V_O+H complex in a-InAlO with In:Al = 2:1, mean over sites
functional: HSE06 (relaxed in HSE06)
remark: a learned potential made the glass; not checked against measurements
H incorporation energy per atom in the vacancy, referenced to H₂ gas, charge 0 when empty and +1 when filled, Fermi level at the CBM (negative is favorable): -0.27 eV
H incorporation energy per atom in the vacancy, referenced to H₂ gas, charge +2 when empty and +1 when filled, Fermi level at the CBM (negative is favorable): -0.18 eV

O vacancy filled by one H in amorphous In-Al-Zn oxide, In:Al:Zn atomic ratio 3:1:2, mean over sites
functional: DFT (r2SCAN)
remark: a learned potential made the glass; not checked against measurements
H incorporation energy per atom in the vacancy, referenced to H₂ gas, charge 0 when empty and +1 when filled, Fermi level at the CBM (negative is favorable): -0.77 eV
H incorporation energy per atom in the vacancy, referenced to H₂ gas, charge +2 when empty and +1 when filled, Fermi level at the CBM (negative is favorable): -0.01 eV

an O vacancy holding two H in amorphous Ga-Zn oxide (Ga:Zn = 1:5), mean over sites
functional: DFT (r2SCAN)
remark: a learned potential made the glass; not checked against measurements
H incorporation energy per atom in the vacancy, referenced to H₂ gas, charge 0 when empty and 0 when filled, Fermi level at the CBM (negative is favorable): -0.14 eV
H incorporation energy per atom in the vacancy, referenced to H₂ gas, charge +2 when empty and 0 when filled, Fermi level at the CBM (negative is favorable): -0.29 eV